Computed values

Formula; Case; Functional; Remark; Result
bilayer of α-In2Se3-type Al2Se3 (fourfold side down) sliding from AbBcA BcCaB to AbBcA CaAbC stacking; stacking written from the bottom layer up, anion sites capitalized; rev-vdW-DF2; "not checked against measurements; rough, as the gap is nearly or fully closed"; "Δ(V_vac,top − V_vac,bottom) 4.0 mV; switchable 2D polarisation (half the magnitude of the change in vertical dipole per unit area) 0.018 pC/m"
clean (111) surface of iridium; "C atom (bonded to H, 2 C and Ir; one of 5 alike) of intact adsorbed (1,3-cyclohexadiene)(methylcyclopentadienyl)iridium, areal coverage of 0.98 per square nanometer"; r2SCAN on r2SCAN+rVV10 geometries; partly dissociated, with a bond stretched by over 18%; "ground-state QTAIM charge of C -0.12 e; Bader charge of C with the core hole (hole charge included) -1.15 e; number of electrons gained by the adsorbate on core-hole formation from Bader analysis, which overestimates the charge transfer 0.88; initial-state ΔBE(C 1s) range across like atoms (max − min) 0.63 eV"
cubic diamond (carbon); point defect Cd_C, charge 0, spin 1, about C3v symmetry, nucleus: C with 4 C at 1.50 to 1.57 Å, 1.5 Å from the atom with the most spin, mean of 6 alike; DD-PBE0 on HSE06 geometries; -; "isotropic ¹³C hyperfine coupling constant -6.99 MHz; axial component b of the carbon-13 hyperfine tensor (A∥ = a + 2b) 0.95 MHz; integrated spin magnetization in the atom's Voronoi volume 0.009 electrons"
amorphous multicomponent oxide with In, Ga and Zn cations in a mole ratio of 1:4:1; "In atom (bonded to 5 O and 1 H; to 6 O without the defect; 2.17 Å from the defect) at an O vacancy holding two H (charge 0; as two H on metals; the missing O was bonded to 1 In, 1 Ga and 2 Zn; nearest metals Zn at 1.9 Å, Zn at 2.0 Å, In at 2.2 Å, Ga at 2.3 Å and Ga at 3.6 Å)"; HSE06 on r2SCAN geometries; "such values missed their lab check, which had only other elements; a learned potential made the glass; includes a lasting rearrangement of the glass"; ¹¹⁵In nuclear quadrupole coupling constant (C_Q) 357 MHz